DFT results

- Rb2NiPdF6 (space group P4/mmm): HSE06 hybrid DFT net magnetization 0.0 Bohr magnetons per atom
- TbZn (space group Pm-3m): DFT (PBE) (remark: 4f moments left out) net magnetization 0.0 Bohr magnetons per atom [measured: saturation moment per atom 4.18 μB (CsCl type)]
- La2ZnO4 (space group Cmce): r2SCAN meta-GGA net magnetization 0.0 Bohr magnetons per atom
- Rb3Ag(CN)2 (space group P-3m1): r2SCAN meta-GGA net magnetization 0.0 Bohr magnetons per atom
- Gd4C2NF (space group R-3m): r2SCAN meta-GGA (remark: the magnetic order is undecided) net magnetization 3.5 Bohr magnetons per atom
- Cs3CuNiO5 (space group C2/m): r2SCAN meta-GGA net magnetization 0.0 Bohr magnetons per atom
- Ta3Co4Si2 (space group Cm): r2SCAN meta-GGA net magnetization 0.0 Bohr magnetons per atom
- SrBrCl (space group Pnma): DFT (PBE) net magnetization 0.0 Bohr magnetons per atom